{"compound": "α-quartz SiO2", "space_group": "P3221", "system": "C on Si's site next to Sn on Si's site, charge +1, spin 1/2, about C1 symmetry", "method": "r²SCAN on HSE06 geometries", "integrated spin density summed over all C sites [electrons]": 0.00, "integrated spin density summed over all O sites [electrons]": 1.01, "integrated spin density summed over all Si sites [electrons]": -0.01, "integrated spin density summed over all Sn sites [electrons]": 0.00}
{"compound": "4H-SiC", "space_group": "P63mc", "system": "vacancy of Si, 4H polytype, charge -1, spin 3/2, on the hexagonal site of Si, about C3v symmetry", "method": "PBEsol on HSE06 geometries", "integrated spin density summed over all C sites [electrons]": 2.76, "integrated spin density summed over all Si sites [electrons]": 0.24}
{"compound": "diamond cubic Si", "space_group": "Fd-3m", "system": "C on Si's site next to N on Si's site, charge 0, spin 1/2, about C3v symmetry", "method": "PBEsol on HSE06 geometries", "remark": "sensitive to the k-mesh", "integrated spin density summed over all C sites [electrons]": 0.17, "integrated spin density summed over all N sites [electrons]": 0.01, "integrated spin density summed over all Si sites [electrons]": 0.81}
{"compound": "beta-Si3N4", "space_group": "P63/m", "system": "C on N's site next to P on Si's site, charge -1, spin 1/2, on the N site with 3 Si at a mean 1.74 Å, about Cs symmetry", "method": "HSE06", "remark": "this charge is never the stable one", "integrated spin density summed over all C sites [electrons]": 0.02, "integrated spin density summed over all N sites [electrons]": 0.42, "integrated spin density summed over all P sites [electrons]": 0.40, "integrated spin density summed over all Si sites [electrons]": 0.16}
{"compound": "cubic diamond (C)", "system": "O(C), charge +1, spin 1/2, about C3v symmetry", "method": "PBEsol on HSE06 geometries", "integrated spin density summed over all C sites [electrons]": 0.91, "integrated spin density summed over all O sites [electrons]": 0.09}